[r2SCAN+rVV10] OsBr2F2 in Cmmm: size of the spin moment per osmium atom with spin-orbit interaction included = 0.87 Bohr magnetons, size of the spin moment per fluorine atom with spin-orbit interaction included = 0.15 Bohr magnetons
[r2SCAN+rVV10] KCuPuTe3 in Cmcm: size of the spin moment per plutonium atom with spin-orbit interaction included = 4.34 Bohr magnetons
[r2SCAN+rVV10] Na4Y3NpTe8 in R-3m: size of the spin moment per neptunium atom with spin-orbit interaction included = 3.68 Bohr magnetons
[DFT (r2SCAN)] Ac2O5Ru in I4/m: size of the spin moment per ruthenium atom with spin-orbit interaction included = 0.89 Bohr magnetons
[DFT (r2SCAN)] MnPtRhSc in F-43m: size of the spin moment per manganese atom with spin-orbit interaction included = 4.12 Bohr magnetons, size of the spin moment per rhodium atom with spin-orbit interaction included = 0.54 Bohr magnetons, size of the spin moment per platinum atom with spin-orbit interaction included = 0.26 Bohr magnetons, net spin magnetic moment including spin–orbit interaction = 4.88 μB per formula unit
[DFT (r2SCAN)] Pu3Al in Pm-3m: size of the spin moment per plutonium atom with spin-orbit interaction included = 5.16 Bohr magnetons, size of the spin moment per aluminum atom with spin-orbit interaction included = 0.16 Bohr magnetons, net spin magnetic moment including spin–orbit interaction = 16.94 μB per formula unit
[r2SCAN+rVV10] I2NpTe2 in C2/m: size of the spin moment per neptunium atom with spin-orbit interaction included = 3.33 Bohr magnetons
[DFT (r2SCAN)] AlCr6Sn in R-3: size of the spin moment per chromium atom with spin-orbit interaction included = 3.05 Bohr magnetons
[r2SCAN+rVV10] CaCuTe3V in P21/m: size of the spin moment per vanadium atom with spin-orbit interaction included = 2.27 Bohr magnetons, net spin magnetic moment including spin–orbit interaction = 2.14 μB per formula unit
[r2SCAN+U] CsNp(PO4)2 in P-3: size of the spin moment per neptunium atom with spin-orbit interaction included = 1.74 Bohr magnetons, net spin magnetic moment including spin–orbit interaction = 1.90 μB per formula unit
[DFT (r2SCAN)] cubic Laves phase YbFe2 in Fd-3m: size of the spin moment per iron atom with spin-orbit interaction included = 2.69 Bohr magnetons
[DFT (r2SCAN)] AcAg2F8Hg in P-1: size of the spin moment per silver atom with spin-orbit interaction included = 0.32 Bohr magnetons, net spin magnetic moment including spin–orbit interaction = 0.98 μB per formula unit
[DFT (r2SCAN)] Ti3Nb3Sn2 in R32: size of the spin moment per titanium atom with spin-orbit interaction included = 0.34 Bohr magnetons, net spin magnetic moment including spin–orbit interaction = 1.69 μB per formula unit
[r2SCAN+U+rVV10] Cl6Fe2I in C2/c: size of the spin moment per iron atom with spin-orbit interaction included = 3.82 Bohr magnetons
[DFT (r2SCAN)] GdLiPdSn in F-43m: size of the spin moment per gadolinium atom with spin-orbit interaction included = 7.08 Bohr magnetons
[DFT (r2SCAN)] AgF5Pu in C2/c: size of the spin moment per plutonium atom with spin-orbit interaction included = 3.33 Bohr magnetons, net spin magnetic moment including spin–orbit interaction = 3.84 μB per formula unit
[DFT (r2SCAN)] Ra2Ag5CmS6 in C2/m: size of the spin moment μS per curium atom with spin-orbit interaction included = 6.53 Bohr magnetons
[DFT (r2SCAN)] BaMnO6Pu in P-31c: size of the spin moment per manganese atom with spin-orbit interaction included = 2.44 Bohr magnetons, size of the spin moment per plutonium atom with spin-orbit interaction included = 1.91 Bohr magnetons, net spin magnetic moment including spin–orbit interaction = 4.88 μB per formula unit
[r2SCAN+rVV10] Cl9Li2NpRb3 in P-3m1: size of the spin moment per neptunium atom with spin-orbit interaction included = 2.70 Bohr magnetons, net spin magnetic moment including spin–orbit interaction = 2.87 μB per formula unit
[DFT (r2SCAN)] La2P4Pt3Rh in P-4m2: size of the spin moment per rhodium atom with spin-orbit interaction included = 0.00 Bohr magnetons
[DFT (r2SCAN)] MnAgAu in I4mm: size of the spin moment per manganese atom with spin-orbit interaction included = 4.15 Bohr magnetons, net spin magnetic moment including spin–orbit interaction = 4.21 μB per formula unit
[r2SCAN+U] Cl6K2NpRb in P21/c: size of the spin moment per neptunium atom with spin-orbit interaction included = 3.57 Bohr magnetons, net spin magnetic moment including spin–orbit interaction = 3.88 μB per formula unit
[r2SCAN+U] K4UNb3O12 in Im-3m: size of the spin moment per uranium atom with spin-orbit interaction included = 0.82 Bohr magnetons
[r2SCAN+rVV10] H2I3Pu in P-1: size of the spin moment per plutonium atom with spin-orbit interaction included = 4.77 Bohr magnetons, net spin magnetic moment including spin–orbit interaction = 4.87 μB per formula unit